Computed values

compound; space group; system; method; remark; result
Ag3TeF; R3; -; SevenNet-0 (machine-learned potential); without LO-TO splitting; top optical phonon 219 cm⁻¹
Li3NbV2Co3Al3; Imm2; -; PET-OMat-S+D3(BJ) (machine-learned potential); -; energy of formation -0.33 eV per atom
MnP-type PdSi; Pnma; -3.6% biaxial strain in the (100) plane; r²SCAN; -; "longest distance from Si to its first shell of neighbours 2.779 Å; strain normal to the (100) plane 4.259 %"
NbCuNi6; Cmmm; -; BEEF-vdW; -; volume 12.0 Å³ per atom
Mn2CoIn; F-43m; -; PBEsol+SOC; not the ground state; "density of states within about 0.2 eV of the Fermi level 0.599 states/eV per atom; largest spin moment on one atom 3.446 μB; largest orbital moment on one atom, in size 0.065 μB"
CaPtZn2; P4/mmm; -; r²SCAN+SOC; -; volume 17.9 Å³ per atom
Li3PSe4; Pmn21; -; GGA-PBEsol; without LO-TO splitting; top optical phonon 444 cm⁻¹
PoGa2S4; I4/m; +1.2% biaxial strain in the (001) plane; GGA-PBEsol; -; static permittivity 13.3